First-principles data

amorphous phase of InGaZnO$_{4}$ (3 K/ps quench), Zn atom (bonded to 5 O; to 4 O without the defect; 3.83 Å from the defect) at interstitial H (charge +1; as a hydroxyl; nearest metals Zn at 2.4 Å, Zn at 2.4 Å, In at 2.6 Å, Zn at 2.7 Å and In at 2.9 Å)
functional: LAK on r²SCAN geometries
remark: such values missed their lab check; a learned potential made the glass
C_Q (e²qQ/h) of ⁶⁷Zn: -22.7 MHz